Calculations on Si3 W5 [No. 129] with r2SCAN yield a bulk modulus of 274 GPa.

With r2SCAN, we obtain for Al1 Co2 Pr2 [No. 15] a bulk modulus of 66 GPa.

With r2SCAN, we obtain for KNaLa2V2O8 [P4/nmm] a bulk modulus of 109 GPa.

With r2SCAN, we obtain for NiCu2Al3 [P-3m1] a bulk modulus of 152 GPa.

Calculations on ZnMn12Al7Si11O44(AsO4) [P1] with r2SCAN+U yield a bulk modulus of 171 GPa.

Calculations on O2 Pt1 Sc1 [No. 166] with r2SCAN yield a bulk modulus of 176 GPa.

Calculations on Nb8 O12 Rb3 [No. 107] with r2SCAN yield a bulk modulus of 104 GPa.

With r2SCAN+rVV10, we obtain for Ga2 Hf3 In1 Se9 [No. 162] a bulk modulus of 33 GPa.